Compound & Space group & System & Functional & Nearest H–Si separation [Å] & Distance between the H atom and the closest Si site of the perfect lattice [Å] & H jump distance [Å] \\
\hline
molybdenum disilicide (MoSi2) & I4/mmm & H_i diffusion, at the highest saddle for diffusion in three dimensions, H next to 2 Si & r2SCAN & 1.56 & 1.31 & 2.10 \\